Simulation summary

Task: estimate the r²SCAN result for SrSn3Se4 (100) (No. 65).
Answer: surface formation energy 0.22 J/m²

Task: estimate the r2SCAN's bands fitted to HSE06's (with spin-orbit coupling) result for Sr4Bi2O (I4mm).
Answer: energy gap Eg of the band structure used, at the HSE06+SOC level 0.89 eV

Task: estimate the r²SCAN result for the (10-2) surface of Mn4Al11 (P-1).
Answer: vacuum work function 4.20 eV

Task: estimate the r2SCAN+rVV10 result for Cu2HgSiTeS3 (001) (No. 8) (remark: perhaps lowered by a distortion).
Answer: surface formation energy 0.73 J/m²